Simulation summary

[DFT-PBEsol] Ba3InSb2O9 (space group P-3m1): E_f = -2.18 eV per atom
[DFT-PBEsol] Sc2MnRh3 (space group Cmmm): E_f = -0.71 eV per atom
[DFT-r2SCAN] CuMg₄Pd₅ (space group P4/mmm): E_f = -0.62 eV per atom
[DFT-HSE06] Sr2MgPd4Sb3 (space group P-4m2): E_f = -0.96 eV per atom
[DFT-r2SCAN] CoSiV (space group Pnma): E_f = -0.56 eV per atom
[r2SCAN+SOC] Cs3BAs2 (space group C2/c) (remark: doubtful: it includes the strain energy of another functional's geometry): E_f = -0.55 eV per atom
[DFT (LDA)] Ga₈Ir₂NiPtSr₄ (space group Cm) (remark: doubtful: it includes the strain energy of another functional's geometry): E_f = -0.59 eV per atom
[vdW-DF-C09] CsLiRbSb (space group P2₁/m) (remark: doubtful: it includes the strain energy of another functional's geometry): E_f = -0.60 eV per atom
[DFT-HSE06] Pt5Cu7 (space group C2/m) (remark: doubtful: it includes the strain energy of another functional's geometry): E_f = -0.17 eV per atom
[DFT-PBEsol] Ca₄CoIrRu₂Sn₈ (space group Cm): E_f = -0.48 eV per atom
[PET-OMat-S (machine-learned potential)] AlIn₇PSb₇ (space group Pm): E_f = 0.02 eV per atom
[PET-OMAD-S (machine-learned potential)] AlN₂W (space group P3m1): E_f = -0.79 eV per atom